Simulation summary

Task: estimate the r²SCAN result for La2W2Si2C (C2/m).
Answer: interband ε2 at 3 eV 14 and interband ε2 at 5 eV 9.3

Task: estimate the r²SCAN result for AlPdZnZr (F-43m).
Answer: interband ε2 at 0.5 eV 0.42, interband ε2 at 0.75 eV 2.1, interband ε2 at 1 eV 10, interband ε2 at 1.25 eV 20, interband ε2 at 1.5 eV 25 and interband ε2 at 2 eV 14

Task: estimate the r²SCAN result for SrPdPtSn2 (I-4m2).
Answer: interband ε2 at 3 eV 8.5 and interband ε2 at 5 eV 6.2

Task: estimate the r²SCAN result for V6MoGe (Cmmm).
Answer: interband ε2 at 0.5 eV 73, interband ε2 at 0.75 eV 66, interband ε2 at 1 eV 56, interband ε2 at 1.25 eV 47, interband ε2 at 1.5 eV 32 and interband ε2 at 2 eV 26

Task: estimate the r²SCAN result for Ru4Si2Y (P4_2/mnm).
Answer: interband ε2 at 0.5 eV 77, interband ε2 at 0.75 eV 47, interband ε2 at 1 eV 37, interband ε2 at 1.25 eV 33, interband ε2 at 1.5 eV 33 and interband ε2 at 2 eV 34

Task: estimate the r²SCAN result for Ga4RuSc5 (P4/mmm).
Answer: interband ε2 at 0.5 eV 14, interband ε2 at 0.75 eV 17, interband ε2 at 1 eV 22, interband ε2 at 1.25 eV 34, interband ε2 at 1.5 eV 34 and interband ε2 at 2 eV 27

Q: What does r²SCAN give for Cu2Ga4Pd3 (C2/m)?
A: The interband ε2 at 0.5 eV is 106, the interband ε2 at 0.75 eV is 57, the interband ε2 at 1 eV is 43, the interband ε2 at 1.25 eV is 34, the interband ε2 at 1.5 eV is 21 and the interband ε2 at 2 eV is 12.

Q: What does r²SCAN give for Rh4Ti5Zn (P4/mmm)?
A: The interband ε2 at 0.5 eV is 77, the interband ε2 at 0.75 eV is 40, the interband ε2 at 1 eV is 25, the interband ε2 at 1.25 eV is 23, the interband ε2 at 1.5 eV is 21 and the interband ε2 at 2 eV is 14.